Simulation summary

## NiYCaH₅ (Ama2, no. 40)
r2SCAN results
magnetic moment: 0.00 μB/atom

## Na2AgSbS3 (Cm)
r2SCAN results
hole mass in the heaviest direction: 11.36 mₑ
holes' distance to the next band at their edge: 0.81 eV
electrons' least distance to the next band, among the states near their edge: 0.44 eV
holes' least distance to the next band, among the states near their edge: 0.55 eV
distance from the electrons' edge to the other spin's: 0.00 eV
distance from the holes' edge to the other spin's: 0.00 eV

## Ti₂DyLiO₆ (Pmc2₁, no. 26)
r2SCAN results
largest coupling of a longitudinal thickness vibration: 22.6 %
largest longitudinal piezoelectric strain coefficient: 23.4 pC/N
largest longitudinal piezoelectric stress coefficient: 3.55 C/m²
largest transverse coefficient e31,f of a clamped film: 1.95 C/m²
largest longitudinal piezoelectric voltage coefficient: 78.8 mV m/N
largest harvesting figure e31,f²/ε: 13.4 GPa

## PbPoO3 (R3m)
r2SCAN results
formation energy: -1.09 eV/atom

## SnHgS₃ (C222₁, no. 20)
DD-r²SCANH with spin-orbit coupling results
calculated band gap: 2.33 eV

## KGeCl₃ (R3̄, no. 148)
HSE06 results
calculated band gap: 4.61 eV

## η-Mn₃N₂ (I4/mmm, no. 139)
r2SCAN results
magnetic moment: 0.00 μB/atom

## IrSc₆Te₂ (P6̄2m, no. 189)
r2SCAN results
remark: the magnetic order is undecided
largest atomic moment: 0.08 μB
magnetisation: 0.05 T
size of the spin polarisation at Fermi level: 6 %
lead of parallel spins over the best other order: 1 meV per magnetic atom

## GeSb2I2 (R-3m), temperature: 300, bands: hse06, carriers: holes, doping: 19
strained cells' levels (r²SCAN, without spin-orbit coupling) results
holes' deformation potential: 2.1 eV

## ZnNaN₃Te (Aem2, no. 39)
r2SCAN results
density: 4.47 g/cm³
cohesive energy: 2.68 eV/atom

## Rb2BiReO6 (R3m)
r²SCAN, of the electrons alone, at long wavelengths results
refractive index: 1.746
birefringence: 0.114

## PrB₂C₂ (P4/mbm, no. 127)
r²SCAN+rVV10 results
highest plasma frequency of any direction: 5.31 eV
difference between the highest and the lowest plasma frequency: 0.36 eV

## Au2Bi (Fd-3m)
PBEsol results
coherence length without defects: 2097 nm
product of λ and the phonons' mean square energy: 21 meV²
London penetration depth without defects: 57 nm
logarithmic mean energy of the phonons that couple: 5.4 meV

## BiCdCaSrAs (Cmc2₁, no. 36)
HSE06 with spin-orbit coupling results
Rashba coefficient of the valence edge in HSE06: 1.29 eV Å
overall share of the conduction edge's spins on one axis in HSE06: 93 %
excess of the least direct gap over the band gap with spin-orbit coupling in HSE06: 0.01 eV
overall share of the valence edge's spins on one axis in HSE06: 91 %
valley splitting of the valence edge in HSE06: 0.000 meV

## Tl₂Pd₃S₂ (R3̄m, no. 166)
r²SCAN+rVV10 results
volume: 19.7 Å³/atom

## Zr3Nb2NiBi3 (P63/mcm)
r2SCAN results
calculated band gap: 0.00 eV

## LuSc(BO3)2 (R-3)
DD-r²SCANH with spin-orbit coupling results
calculated band gap: 8.22 eV

## Ti4CdInC2 (P-6m2)
PBEsol results
volume: 14.6 Å³/atom

## CdMg₂As₂ (I4̄2d, no. 122)
r²SCAN+rVV10 results
formation energy: -0.50 eV/atom

## VSbO₄ (C2/c, no. 15)
r²SCAN+rVV10 results
density: 5.12 g/cm³
cohesive energy: 5.24 eV/atom
experiment: VSbO4 (P42/mnm): density 5980 kg/m³

## Na₂Te₅ (P1̄, no. 2)
HSE06 results
calculated least direct gap: 0.67 eV

## LuNd₃N₄ (P4/mmm, no. 123), temperature: 600, doping: 20
a relaxation time of 10 fs in r²SCAN with spin-orbit coupling results
peak power factor with electrons at 600 K for 10 fs: 19.5 μW/(cm K²)
peak power factor with holes at 600 K for 10 fs: 71.0 μW/(cm K²)

## PtNa₂P (Cmcm, no. 63)
r²SCAN+rVV10 results
share of sunlight that a flat surface absorbs: 67 %
plasmonic quality −ε1/ε2 at 633 nm: 0.00
reflectance at 633 nm: 36 %

## PaBiO₄ (P4/mmm, no. 123)
r2SCAN results
calculated band gap: 1.94 eV